{"compound": "TiCrMnAl", "space_group": "F-43m", "method": "LDA", "magnetization M [μ_B/atom]": 0.89}